r2SCAN with spin–orbit coupling gives BaSr3O4 (Cmmm) a valence-band spin-splitting energy of 0.00 meV, a VB spin-splitting coefficient α of 0.00 eV Å, a spin splitting of the conduction band of 0.00 meV and a conduction-band spin-splitting constant α of 0.00 eV Å. r2SCAN meta-GGA predicts that YSc2Zn2 (Cmcm) has an interband ε2 at 0.5 eV of 48, an interband ε2 at 0.75 eV of 30, an interband ε2 at 1 eV of 20, an interband ε2 at 1.25 eV of 20, an interband ε2 at 1.5 eV of 19 and an interband ε2 at 2 eV of 17.